Compound	Space group	Method	Energy of formation [eV per atom]
yttrium indium sulfide YInS2	R-3m	r²SCAN	-1.64
ClGaH4Na2O4	P4/nmm	GGA-PBEsol	-1.51